Simulation summary

- an O vacancy with added 2 F near the interface of amorphous SiO2 on amorphous InGaZnO4, 1.6 Å into the amorphous SiO2 from interface 1: HSE06 (remark: one site in one model; not checked against measurements) binding energy (positive if bound) relative to 2 separate atoms of interstitial F 3.8 Å into the amorphous SiO2 (Fermi level at mid-gap of amorphous InGaZnO4) 3.28 eV, binding energy (positive if bound) relative to 2 separate atoms of interstitial F 3.8 Å into the amorphous SiO2 (Fermi level at the CBM of amorphous InGaZnO4) 3.28 eV